First-principles data

RPBE//r2SCAN+rVV10 predicts that the reaction CoCp2 → Co(C5H5)* + C5H5* (dissociative adsorption) on unpassivated Ir(111) surface (1.02 nm² cell) (remark: r2SCAN+rVV10 missed its lab check on barriers; a higher saddle may lie on the way; the saddle covers only a later part of the step; the saddle covers only part of the step; the saddle may be that of another motion) has a backward reaction barrier of 2.42 eV.

r2SCAN+rVV10 predicts that the etch step *InCl + Cl2(g) → *InCl-Cl + Cl (on 1 As), where Cl is shared with In (Cl2 splitting its Cl-Cl bond; once the site has reacted with 1 Cl2) on pristine InAs(110) surface (1.57 nm² cell) (remark: not checked against measurements; a barrierless path may exist; a higher saddle may lie on the way; a lower path may exist; the saddle covers only a later part of the step; the saddle covers only part of the step) has a backward reaction barrier of 0.18 eV.

r2SCAN+rVV10 predicts that the etch step (*N)2(*NH)SiF + HF(g) → (*N)2SiF2···*NH2 (HF adding across the Si-N back bond (to *NH)) on amorphous Si<sub>3</sub>N<sub>4</sub> with 4.3 × 10¹⁴ F/cm² and 4.3 × 10¹⁴ NH/cm² (at the Si that starts bonded to F at 1.59, N at 1.69, N at 1.80 and N at 1.84 Å, 1.16 nm² cell) (remark: this method missed its lab check on barriers; its edge-sharing tetrahedra may be unusually reactive; one patch of a glass that a learned potential made; one site of one small amorphous model; other bonds change too; the surface is metastable, as it has a lower form) has a ΔE‡_rev of 4.10 eV.

DFT (r2SCAN) gives a Si dangling bond (backed by three O) near the interface of SiO2 on Si(110) (4.3 Å into the amorphous SiO2 from interface 2, total charge 0, reaction: Si-H + HF → Si-F + H2) (remark: one path at one site in one model; not checked against measurements) an activation energy for the reverse reaction, E<sub>a</sub>,r of 2.59 eV.